Calculations on the sulfur-strontium pair (SO–SrHf) in monoclinic HfO2 (P21/c, monoclinic) (charge -2, on the O site with 3 Hf at 2.04 to 2.14 Å, atom: Hf with 6 O at 2.03 to 2.23 Å and 1 S at 2.42 Å, 2.4 Å from the defect) with r²SCAN yield a ground-state Bader charge of Hf of 2.53 e and a defect-induced change in the Bader charge on hafnium of -0.12 e.